[PBE] LiPt2 (Fd-3m): heat of formation = -0.43 eV per atom
[r²SCAN+rVV10] La₂KGeCl₂ (P-3m1, #164): volume = 29.2 Å^3/atom
[r2SCAN] AlMg₄NaP₄ (C2/m, #12), ISPIN = 1: volume = 20.2 Å^3/atom
[r²SCAN+D4] bismuth niobate (C2/c, #15): crystallographic density D_x = 7.75 g/cm3, energy above the lowest-energy combination of other phases = 14 meV/atom; vs experiment: BiNbO4 (phase not stated): density = 7.297 g/cm³ (from XRD lattice parameters)
[r²SCAN+rVV10] ZnLi₄Si₂ (R-3m, #166): volume = 15.8 Å^3/atom
[r²SCAN with independent particles and HSE06's gap, at long wavelengths] BaBC3N3 (R-3c), gap: HSE06, wavelength: 589, thickness: 500: zero-frequency IPA refractive index n(0) = 2.06, long-wavelength birefringence in the independent-particle approximation = 0.406
[r²SCAN+rVV10, for the best-conducting or the mean polarisation] SrSb₃ (Pm-3m, #221), wavelength: 513, thickness: 10: lowest plasmon excitation energy (polarization-averaged or polarized along the best-conducting direction) = 14.51 eV
[r²SCAN+rVV10] Bi₂AcLi₃ (P-3m1, #164): crystallographic density D_x = 7.18 g/cm3, energy above the lowest-energy combination of other phases = -32 meV/atom, cohesive energy per atom = 3.17 eV per atom